Calculated properties

V3Mn3Sn2 [Amm2], +1.6% biaxial strain in the (001) plane by r2SCAN (remark: doubtful) → DOS within ~0.2 eV of EF 0.836 states/eV per atom, near-EF spin polarization 27.37 %, max. atomic spin moment ms 2.740 μ_B
tetragonal Mg6InSn [P4/mmm] by PBE → DOS within ~0.2 eV of EF 0.417 states/eV per atom
monoclinic TiTa2NbC4 [P2/m], +1.5% biaxial strain in the (001) plane, other dimensions held by r2SCAN → DOS within ~0.2 eV of EF 0.340 states/eV per atom, strain energy Es 10.86 meV per atom, average in-plane stress (σxx + σyy)/2 (tensile > 0) 10.44 GPa
orthorhombic TiW2NbSi4 [Pmm2] by LDA → DOS within ~0.2 eV of EF 0.426 states/eV per atom